First-principles data

The F-Al pair (F_O–Al_Si) in zirconium silicate (I41/amd, No. 141) (charge -1, spin 1/2, about Cs symmetry, nucleus: Al with 3 O at 1.70 to 1.71 Å and 1 F at 1.74 Å, part of the defect, 3.86 Å from the atom with the most spin) was studied in DD-PBE0 on HSE06 geometries, where its Voronoi atomic spin population ρ equals 0.001 electrons. Within HSE06 (relaxed in HSE06), H_i in a-In-Ga-Zn-O (In:Ga:Zn = 3:2:1) (174-atom sample no. 1) (remark: a learned potential made the glass; the activation energy is too high, to judge by measurements) is found to have a long-range diffusion barrier relative to the most stable site, q = +1 of 1.21 eV. Within r2SCAN meta-GGA, an O atom (bonded to 3 In; 2.47 Å from the defect) at an O vacancy holding two H (charge 0; as two H on metals; the missing O was bonded to 1 In, 2 Ga and 1 Zn; nearest metals Ga at 1.7 Å, Zn at 1.8 Å, In at 2.2 Å, Ga at 3.1 Å and In at 3.7 Å) in amorphous oxide with a metal composition of In:Ga:Zn = 2:1:1 (remark: such values missed their lab check; a learned potential made the glass) is found to have a C_Q(¹⁷O) of 5.57 MHz and a quadrupolar asymmetry parameter η_Q of 0.46. Within DD-r²SCAN, the vacancy-Ca pair (Vac_O–Ca_Ga) in monoclinic gallium oxide (on the O site with 3 Ga neighbours at a mean 1.91 Å and the Ga site with 6 O neighbours at a mean 2.00 Å, net spin 1 μB at charge 0 and 0 μB at charge -1, in a metastable form at charge -1) (remark: one charge is never the lowest (negative U); the host also self-traps holes; such values missed their lab check) is found to have a spectral width of the emission at T = 0 K (h⁺ capture, initial q = -1) of 0.54 eV. Within DFT (PBEsol), Y- and W-codoped o-ZrO2 (Pca2₁), Y at 12.5% and W at 6.25% of the cation sublattice (stress-free, one quasi-random Zr26Y4W2O64 cell, uniform polarization reversal with oxygen crossing the cation planes, through Pbcm) (remark: not checked against measurements) is found to have an energy barrier to polarisation reversal, ΔE_b of 156.4 meV per formula unit, a reaction energy of polarization switching, E_final − E_initial, without dopant rearrangement of 1.7 meV per formula unit and a c-axis spontaneous polarization, half the polarization change on switching of 69.7 μC cm⁻². Within rev-vdW-DF2//r²SCAN+rVV10, the reaction Zr* + 4 F* + 3 HBr(g) → Zr vacancy + ZrFBr3(g) + 3 HF(g) at a top Zr atom (originally bonded to 6 F) on amorphous ZrF4 model (1.39 nm² cell) (remark: r2SCAN+rVV10 missed its lab check on which materials etch; one site of one small amorphous model) is found to have an energy change of the overall reaction per etched atom of 3.05 eV. Within r2SCAN meta-GGA, an O atom (bonded to 1 In and 2 Zn; 2.85 Å from the defect) at an O vacancy (charge 0; the missing O was bonded to 2 In, 1 Ga and 1 Zn; nearest metals In at 1.8 Å, Zn at 1.9 Å, In at 2.3 Å, Zn at 3.2 Å and Ga at 3.2 Å) in amorphous oxide with a metal composition of In:Ga:Zn = 1:3:2 (remark: not checked against measurements; a learned potential made the glass; includes a lasting rearrangement of the glass; with the core hole its sign may differ) is found to have an initial-state O 1s core-level binding energy shift relative to the O average in the defect-free film of -0.38 eV and an initial-state ΔBE(O 1s) vs. the same atom without the defect of -0.14 eV. Within RPBE//r²SCAN+rVV10, the removal of one surface atom as NH3(g) on β-Si3N4(10-10) with 4.5 NH2 and 4.5 NH per nm², after adsorbing 1.5 HF per nm² (1.32 nm² cell) (remark: not checked against measurements; an upper bound) is found to have a lowest-energy removal cost among the sites examined, any ligands taken off the surface of 0.06 eV. The reaction O-H* + AlCl3 → O-AlCl2* + HCl (first ligand exchange) on non-crystalline Ta2O5 with 4.7 surface OH per nm² (1.27 nm² cell) was studied in transition-state theory on r²SCAN+rVV10 (remark: this method missed its lab check on barriers; a higher saddle may lie on the way; one patch of a glass that a learned potential made; other bonds change too), where its log10 k (s⁻¹) for barrier crossing from the adsorbed state, 100 °C equals -2.5, its log10 k (s⁻¹) for barrier crossing from the adsorbed state, 200 °C equals 0.8, its log10 k (s⁻¹) for barrier crossing from the adsorbed state, 300 °C equals 2.9 and its log10 k (s⁻¹) for barrier crossing from the adsorbed state, 400 °C equals 4.5. Within BEEF-vdW on rescaled rev-vdW-DF2 geometries, interstitial nitrogen just below the Co/Si-terminated (100) surface of CoSi (the most weakly bound atom of an adsorbed layer of 5.1 N atoms/nm² (4 per cell), with the others left on the surface, most stable site 2.15 to 4.3 Å deep) (remark: the same calculation in rev-vdW-DF2 missed its lab check on pure metals; reference state: metastable, as a structure with two adatoms bonded lies lower) is found to have an energy relative to the adsorbed state N* of 2.17 eV. Within r2SCAN meta-GGA, the Cl-As pair (Cl_Te–As_Te) in sphalerite-type cadmium telluride (charge 0, Cs symmetry, further mode above the host's phonon bands: the 2nd highest of 3, largest on an As with 4 Cd as neighbours) (remark: the structure may be metastable in r2SCAN) is found to have a ν_harm of 213 cm-1. The etch step (*Ge)GeH2(OH) + H2O(g) → *GeH + GeH2(OH)2(g) (H2O breaking the last Ge-Ge back bond) on H-terminated Ge(111) (one H per surface Ge atom) (1.25 nm² cell) was studied in r²SCAN+rVV10, where its out-of-plane dipole change per cell at the transition state (relative to the surface before reaction, positive outwards) equals 0.38 e Å, its Hirshfeld charge at the saddle point on the O atom taking part in the reaction equals -0.15 e, its Hirshfeld charge at the saddle point on the H atom taking part in the reaction equals 0.11 e and its change in perpendicular dipole moment per cell from the starting surface to the end of the step (positive towards the vacuum, any evolved gas removed) equals 0.14 e Å.